Computed values

* BiNH$_{2}$S in Immm, #71: optB86b-vdW calculated direct band gap 1.00 eV
* AgLuTe$_{2}$ in P3m1, #156: DFT-HSE06 calculated direct band gap 2.50 eV
* SnHfO$_{4}$ in P2$_{1}$2$_{1}$2, #18: DFT-HSE06 calculated direct band gap 4.93 eV, calculated density 8.30 g/cm³, formation energy with respect to competing phases 38 meV atom⁻¹
* chalcopyrite GaCuSe$_{2}$: DFT-HSE06 calculated direct band gap 1.34 eV [experimental value: band gap = 1.7 eV (chalcopyrite, 298 K)]
* SrPbTe$_{2}$O$_{6}$ in P1, #1: DFT-r2SCAN calculated direct band gap 3.69 eV
* SmBN$_{2}$ in R-3m, #166: DFT-r2SCAN (remark: 4f levels left out) calculated direct band gap 3.36 eV
* Sn3Se2Br2 in C2/m: DFT-HSE06 calculated direct band gap 0.98 eV
* BaGaSnH in P3m1: DFT-HSE06 calculated direct band gap 0.88 eV
* BiCaLi in Pnma, #62: DFT-HSE06 calculated direct band gap 1.09 eV, calculated density 5.45 g/cm³, formation energy with respect to competing phases -90 meV atom⁻¹
* Zn$_{2}$GeSe$_{2}$S$_{2}$ in Fmm2, #42: DFT-HSE06 calculated direct band gap 3.05 eV
* TiLi$_{6}$Si$_{2}$O$_{9}$ in Cmc2$_{1}$, #36: DFT-HSE06 calculated direct band gap 5.55 eV
* K$_{2}$Si$_{2}$O$_{5}$ in C2/c, #15: DFT-r2SCAN calculated direct band gap 4.07 eV